Calculated properties

| Crystal | Symmetry | Case | Functional | Remark | Formation energy [eV/atom] | experimental value |
|---|---|---|---|---|---|---|
| AuAg₂Sn₂ | Aea2 | - | PBE | doubtful: it includes the strain energy of another functional's geometry | 0.11 | - |
| Ga3AlAs3Sb | Amm2 | - | r²SCAN | - | -0.41 | - |
| Cu₂GaAlO₄ | P2/m | - | PBEsol | - | -1.77 | - |
| Ba₂PbHfO₆ | P4/mmm | - | LDA | doubtful: it includes the strain energy of another functional's geometry | -2.87 | - |
| La2GeSiO7 | Cm | - | r²SCAN | - | -3.09 | - |
| ReSSe | R3m | - | r²SCAN+rVV10 | doubtful: it includes the strain energy of another functional's geometry | -0.24 | - |
| CrMnB₄ | Pmmm | - | r²SCAN | not the ground state; doubtful: it includes the strain energy of another functional's geometry | -0.27 | - |
| Sr₂ZrSnO₆ | P4/mmm | - | PBE | doubtful: it includes the strain energy of another functional's geometry | -2.66 | - |
| In3GaO6 | R3 | - | LDA | - | -2.07 | - |
| ScAlAs2 | Pnma | - | PBEsol | - | -0.73 | - |
| SnReTe4 | P-6m2 | - | LDA | doubtful: it includes the strain energy of another functional's geometry | 0.15 | - |
| Sn2C5Si | P3m1 | - | rSCAN | doubtful: it includes the strain energy of another functional's geometry | 1.11 | - |
| RuNi2Cd | Fm-3m | - | PET-OMat-S (machine-learned potential) | - | 0.31 | - |
| HoSc₂FeB₄ | C2/m | - | PBE | - | -0.23 | - |
| Co₂Si | P6₃/mmc | - | vdW-DF-cx | doubtful: it includes the strain energy of another functional's geometry | -0.41 | Co2Si (Pnma): formation enthalpy -27.6 kcal/mol (298 K, listed as formation energy) |
| TaWMoS₆ | - | sheet | LDA | - | -1.08 | - |